Computed values

According to LDA, IrTe2 in P-3m1 has a density of states N(E) averaged over approximately E<sub>F</sub> ± 0.2 eV of 0.584 states/eV per atom and a mean carrier speed at the Fermi energy of 5.955 10⁵ m/s.

At the PBE+D3(BJ) level, SbGaSe<sub>2</sub>Te in Cm (-0.5% biaxial strain in the (100) plane) shows a density of states N(E) averaged over approximately E<sub>F</sub> ± 0.2 eV of 0.328 states/eV per atom, an energy difference ΔE with respect to the unstrained lattice of 0.333 meV atom⁻¹ and an average in-plane stress (σ<sub>xx</sub> + σ<sub>yy</sub>)/2 (tensile > 0) of -0.385 GPa.

According to PBE, Mn<sub>3</sub>PtCo<sub>2</sub>Sb<sub>3</sub> in P3m1 has a density of states N(E) averaged over approximately E<sub>F</sub> ± 0.2 eV of 0.432 states/eV per atom, an electron spin polarization in an energy window around E<sub>F</sub> of 81.71 % and a largest atomic spin magnetic moment of 3.351 μB.

According to PBEsol, FeCo<sub>2</sub>Ni<sub>4</sub>Cu in Pmm2 has a density of states N(E) averaged over approximately E<sub>F</sub> ± 0.2 eV of 0.928 states/eV per atom, an electron spin polarization in an energy window around E<sub>F</sub> of -64.55 % and a largest atomic spin magnetic moment of 2.630 μB.

At the PBEsol level, Ni<sub>2</sub>MnSi in Fm-3m shows a density of states N(E) averaged over approximately E<sub>F</sub> ± 0.2 eV of 0.686 states/eV per atom, a mean carrier speed at the Fermi energy of 3.872 10⁵ m/s, an electron spin polarization in an energy window around E<sub>F</sub> of -30.21 % and a largest atomic spin magnetic moment of 3.200 μB.

According to LDA, Ni2PtPd in I4/mmm has a density of states N(E) averaged over approximately E<sub>F</sub> ± 0.2 eV of 1.649 states/eV per atom, a mean carrier speed at the Fermi energy of 2.442 10⁵ m/s, an electron spin polarization in an energy window around E<sub>F</sub> of -60.31 % and a largest atomic spin magnetic moment of 0.752 μB.

At the r2SCAN level, Co<sub>2</sub>PdNi in Cmmm shows a density of states N(E) averaged over approximately E<sub>F</sub> ± 0.2 eV of 0.717 states/eV per atom, a mean carrier speed at the Fermi energy of 4.312 10⁵ m/s, an electron spin polarization in an energy window around E<sub>F</sub> of -64.18 % and a largest atomic spin magnetic moment of 2.009 μB.

At the LDA (VWN) level, an ultrathin sheet of Au<sub>2</sub>Te<sub>2</sub>Se (on the lattice of Bi2Te2Se) (remark: doubtful) shows a density of states N(E) averaged over approximately E<sub>F</sub> ± 0.2 eV of 0.609 states/eV per atom.

According to PBEsol, A15 Cr<sub>3</sub>Ir (-1.6% uniaxial strain along [110]) has a density of states N(E) averaged over approximately E<sub>F</sub> ± 0.2 eV of 1.473 states/eV per atom, an energy difference ΔE with respect to the unstrained lattice of 2.929 meV atom⁻¹ and a stress along the uniaxial loading direction (positive for tension) of -4.827 GPa.

According to PBEsol+D3(BJ), CsN<sub>2</sub> in I4/mmm has a density of states N(E) averaged over approximately E<sub>F</sub> ± 0.2 eV of 0.590 states/eV per atom and a mean carrier speed at the Fermi energy of 4.024 10⁵ m/s.

At the vdW-DF-cx level, HfW<sub>2</sub>N<sub>3</sub> in P-3m1 (on the lattice of HfTi2N3) shows a density of states N(E) averaged over approximately E<sub>F</sub> ± 0.2 eV of 0.407 states/eV per atom.

According to TPSS, TaVS<sub>5</sub> in I4mm has a density of states N(E) averaged over approximately E<sub>F</sub> ± 0.2 eV of 0.587 states/eV per atom.

At the LAK level, RuCuAl<sub>4</sub> in Cmmm (-1.5% biaxial strain in the (100) plane, other dimensions held) shows a density of states N(E) averaged over approximately E<sub>F</sub> ± 0.2 eV of 0.283 states/eV per atom.

According to WC, W<sub>3</sub>GeSi<sub>5</sub> in Fmm2 (-2% uniaxial strain along [001]) (remark: doubtful) has a density of states N(E) averaged over approximately E<sub>F</sub> ± 0.2 eV of 0.084 states/eV per atom.

According to PBE, W<sub>3</sub>Mn<sub>3</sub>Pt<sub>2</sub> in P-6m2 (+3% biaxial strain in the (11-20) plane) has a density of states N(E) averaged over approximately E<sub>F</sub> ± 0.2 eV of 0.974 states/eV per atom, an energy difference ΔE with respect to the unstrained lattice of 34.70 meV atom⁻¹ and an average in-plane stress (σ<sub>xx</sub> + σ<sub>yy</sub>)/2 (tensile > 0) of 12.56 GPa.

At the revPBE level, CrB-type CaSi shows a density of states N(E) averaged over approximately E<sub>F</sub> ± 0.2 eV of 0.442 states/eV per atom.